Calculated properties

| Compound | Functional | Remark | Result |
|---|---|---|---|
| Σ3 (55-7)/(-1-13)[1-10] asymmetric tilt grain boundary in fcc Al | r2SCAN | a lower structure may exist | shortest Al–Al interatomic distance 2.69 Å |
| Σ3 (110) twist grain boundary in CsCl-type RuAl | r2SCAN | - | shortest Al–Al interatomic distance 2.74 Å; minimum Al–Ru separation 2.51 Å; shortest Ru–Ru interatomic distance 2.55 Å |
| Σ3 (112)[1-10] symmetric tilt grain boundary in CsCl-type IrAl | r2SCAN | - | shortest Al–Al interatomic distance 2.67 Å; minimum Al–Ir separation 2.53 Å; shortest Ir–Ir interatomic distance 2.73 Å |
| the Σ3 (110) twist grain boundary in CsCl-type NiAl | r2SCAN | - | shortest Al–Al interatomic distance 2.62 Å; minimum Al–Ni separation 2.40 Å; shortest Ni–Ni interatomic distance 2.50 Å |